Calculated properties

amorphous Zr2Al2O7, reaction Al-O + H2 → Al-H + H-O of one molecule with one Al-O bond, at one 1.86 Å bond picked for a low transition state, with the attacked Al bonded to 5 O, and the leaving O to 2 Al and 2 Zr at angles of 90°, 132° and 140° to the bond, at the transition state by r²SCAN+rVV10 (remark: a learned potential made the glass) => attacked-Al Bader charge 2.50 e, Bader charge on the leaving O atom -1.39 e, q_Bader(attacking H of the molecule) -0.32 e, QTAIM charge of the transferred H atom 0.22 e